crystal  case  theory  remark  highest harmonic vibrational frequency of H [cm-1]  Bader charge on H [e]
oxygen vacancy occupied by one hydrogen atom in amorphous InGaZnO<sub>4</sub> (quench rate 270 K/ps)  charge state +1, H–Zn bonds 1.78 and 1.85 Å, H–In bond 2.28 Å, shortest H–O distance 2.83 Å  r²SCAN  a learned potential made the glass; this method's wavenumbers just missed their lab check  1148  -0.48